Simulation summary

With DFT-r2SCAN, we obtain for the (110) surface plane of tetragonal Cu₄Pt [I4/mmm] (3.9 Å film) (remark: doubtful) an electronic density of states near the Fermi level (within about 0.2 eV) of 0.434 states/eV per atom.
Calculations on rhombohedral Te₂Zr [R3̄m] with HSEsol+SOC yield an electronic density of states near the Fermi level (within about 0.2 eV) of 0.181 states/eV per atom and a mean Fermi speed of 4.836 10⁵ m/s.
Calculations on the (110) surface plane of tetragonal Cr₃Pd₂ [I4/mmm] (3.9 Å film) with DFT-r2SCAN yield an electronic density of states near the Fermi level (within about 0.2 eV) of 1.009 states/eV per atom.
With HISS, we obtain for tetragonal CoIrMo₂ [P4/mmm] an electronic density of states near the Fermi level (within about 0.2 eV) of 0.359 states/eV per atom and a mean Fermi speed of 8.605 10⁵ m/s.
Calculations on the (110) surface plane of tetragonal AgCaLaMg [P4mm] (10.6 Å film) with DFT-PBEsol yield an electronic density of states near the Fermi level (within about 0.2 eV) of 0.915 states/eV per atom.
With DFT-PBEsol, we obtain for the (110) surface of Fe2Co5Ni2Si [P4/mmm] (5.2 Å film) an electronic density of states near the Fermi level (within about 0.2 eV) of 1.247 states/eV per atom, a spin polarization P close to the Fermi level of -62.36 % and a largest local magnetic moment (spin contribution) of 2.831 μB.
With DFT-r2SCAN, we obtain for the (010) surface plane of orthorhombic Al₂InIr₂NiTi₃ [Amm2] (18.7 Å film) an electronic density of states near the Fermi level (within about 0.2 eV) of 0.571 states/eV per atom.
With vdW-DF-C09, we obtain for the (101) surface plane of tetragonal CoGaZr₄ [P4/mcc] (8.3 Å film) an electronic density of states near the Fermi level (within about 0.2 eV) of 1.278 states/eV per atom.